* NiRh2Sb3 (P21/m): r2SCAN+rVV10 mean atomic volume 17.9 Å3/atom
* Ce2YH6 (I4/mmm): r2SCAN meta-GGA mean atomic volume 13.3 Å3/atom
* LaHfCoSi (P21/m): r2SCAN meta-GGA mean atomic volume 20.6 Å3/atom
* SrV4Si2 (Cmmm): r2SCAN meta-GGA mean atomic volume 18.3 Å3/atom